Simulation summary

| crystal | symmetry | theory | result |
|---|---|---|---|
| Y₂AlSiC | P2₁/m, #11 | DFT-r2SCAN | B0 91 GPa |
| francium calcium hydride (FrCaH₃) | Pm3̄m, #221 | DFT-r2SCAN | mean atoms-in-molecules (AIM) basin volume for Fr 39.9 Å³; mean atoms-in-molecules (AIM) basin volume for Ca 14.8 Å³; mean atoms-in-molecules (AIM) basin volume for H 15.2 Å³ |
| cobalt nickel phosphide (Co₃NiP₂) | Pmc2₁, #26 | DFT-r2SCAN | Co 3d electron count per atom (filled states) 7.9; Co 3d-band center vs. EF (occupied states) -2.21 eV; Ni 3d electron count per atom (filled states) 8.8; Ni 3d-band center vs. EF (occupied states) -2.10 eV; P 3p electron count per atom (filled states) 3.7; P 3p-band center vs. EF (occupied states) -5.77 eV |
| cesium mercury plutonium sulfide (CsHgPuS₃) | Cmcm, #63 | DFT-HSE06 | computed band gap 2.06 eV |